First-principles data

tungsten carbide (P6̄m2, No. 187) (WC structure, under uniaxial compressive stress along [0001]) was studied in GGA-PBEsol, where its compressive Cauchy stress at a compressive strain of 12% equals 147.9 GPa, its compressive Cauchy stress at a compressive strain of 14% equals 179.7 GPa, its compressive Cauchy stress at a compressive strain of 16% equals 211.2 GPa, its compressive Cauchy stress at a compressive strain of 18% equals 233.2 GPa, its compressive Cauchy stress at a compressive strain of 19% equals 230.1 GPa and its compressive Cauchy stress at a compressive strain of 20% equals 224.1 GPa.